DFT results

crystal & symmetry & system & method & result \\
\hline
Na2CaGeCl6 & R3 & at 0.5 GPa & DFT (LDA) & atomic volume 23.5 Å³/atom \\
orthorhombic CdMgSSe & Pmm2 & - & AFQMC & E$_{coh}$ per atom 3.245 eV/atom \\